Calculated properties

the reaction Co(CO)4* → Co(CO)3* + CO* on Al/Co-terminated CoAl(110) precovered with 14.3 Al per nm², 0.91 nm² cell / rev-vdW-DF2 (remark: this method missed its lab check on clean surfaces' barriers; the surface itself rearranges; no saddle was found on the path) / top of the proposed energy profile, referenced to the adsorbed reactant: 0.37 eV / highest energy on the proposed pathway, relative to the vapour-phase reactant: -2.13 eV
surface reaction Co(CO)3_ads → Co(CO)2_ads + CO_ads on CoSi2(111), Si termination / optB88-vdW//rev-vdW-DF2 (remark: the same calculation in rev-vdW-DF2 missed its lab check; the barrier may be far too high, as the top wasn't joined to the reactant; no saddle, as the path falls straight to the products) / top of the proposed energy profile, referenced to the adsorbed reactant: 0.61 eV